Formula  System  Theory  Remark  Minimum N-Zn distance between adsorbate N and surface Zn [angstrom]  Minimum Si-O distance between adsorbate Si and surface O [angstrom]  Largest Δd(Si-N) on adsorption [angstrom]  Largest Δd(C-N) on adsorption [angstrom]
SiH(NMe2)3 adsorbed on bare wurtzite ZnO(10-10)  coverage 0.75 per nm², intact  r2SCAN+rVV10  partly dissociated, with a bond stretched by over 18%; at best metastable, as a reacted form is lower in r2SCAN+rVV10  1.96  1.70  0.367  0.032